LAK on r²SCAN geometries predicts that a Ga atom (bonded to 4 O; 3.27 Å from the defect) at interstitial H (charge -1; as a hydroxyl; nearest metals Zn at 2.4 Å, In at 2.6 Å, In at 2.6 Å, Zn at 2.8 Å and In at 3.2 Å) in InGaZnO4 in the amorphous phase (remark: such values missed their lab check; a learned potential made the glass; it may ionize in a larger cell; metals trap two of the electrons, and in HSE06 such forms are almost never as stable as charge +1; includes a lasting rearrangement of the glass) has a C_Q (e²qQ/h) of ⁷¹Ga of 15.1 MHz.